Formula & Symmetry & Method & Average volume of chromium atoms by Bader partitioning [Å3] & Average volume of vanadium atoms by Bader partitioning [Å3] & Average volume of oxygen atoms by Bader partitioning [Å3] \\
\hline
CrVO4 (chromium vanadate) & No. 31 & r2SCAN+U & 7.5 & 6.3 & 11.5 \\